First-principles data

Calculations on the (11-20) surface of LiBeSb [P63mc] with r2SCAN yield a surface formation energy of 0.70 J m⁻².

Calculations on the (110) surface of CsGeH3 [P21/m] with r2SCAN+rVV10 yield a surface formation energy of 0.19 J m⁻².

With r2SCAN, we obtain for Ag₆Ge₄Si₆P₁₂S (321) [I4̄3m, #217] (remark: perhaps lowered by a distortion) a surface formation energy of 0.87 J m⁻².

With r2SCAN, we obtain for the (100) surface of LiAuAl2 [Fm-3m] a surface formation energy of 0.52 J m⁻².